Computed values

crystal, space group, case, theory, remark, result
(010) Cu2HgGeSSe3 surface, "Cm, #8", 8.0 Å slab, r2SCAN, -, theoretical band-gap energy 1.23 eV
Fr2NiH2F2, "Fmmm, #69", -, DD-r2SCANH, -, theoretical band-gap energy 5.30 eV
lanthanum cobalt nitride LaCoN3, "C2/m, #12", -, r2SCAN, -, lattice parameter a 10.71 angstrom; lattice parameter b 4.046 angstrom; c-axis lattice parameter 7.446 angstrom; crystallographic density Dx 5.071 g/cm^3; average nearest-neighbor distance ⟨dNN⟩ 1.654 angstrom; β (conventional cell) 103.1 deg
(010) In2Al2PSb3 surface, "Cm, #8", 8.7 Å slab, HSE06, -, electron affinity χ 3.80 eV
Ba-Sr-Pt compound Ba3Sr2Pt, -, "(100) film, about 9 Å thick, orientation given in the ordered crystal's axes, with rubidium in place of the outermost barium", HSE06, -, electron work function 2.25 eV
YPtSn, P-62m, "(10-10) surface, 6.4 Å film", r2SCAN, doubtful, electronic density of states near the Fermi level (within about 0.2 eV) 0.623 states/eV per atom
Au2ZnAt4, "P-42m, #111", "substitutional Hg impurity at the Au site, substitution level 1/8", HSE06, -, theoretical energy gap between occupied and unoccupied states 0.000 eV
Sc2HfP2, P4/mbm, "Te substituting for P, 1 in 16", PBEsol, -, electronic density of states near the Fermi level (within about 0.4 eV) 0.686 states/eV per atom
KMgSbBr6, P312, -, OFR2, -, volume 33.2 Å³/atom
(11-20) GaAl3P2As2 surface, "P3m1, #156", 7.9 Å slab, LDA, doubtful: it includes the strain energy of another functional's geometry, E_surf 0.87 J m-2
Ni-Au compound Ni8Au, "I4/mmm, #139", -, MACE-MPA-0 (machine-learned potential), -, bulk modulus 190 GPa
(100) Ga3Al2N2P3 surface, "I-4m2, #119", 5.4 Å slab, HSE12s, doubtful: it includes the strain energy of another functional's geometry, E_surf 1.03 J m-2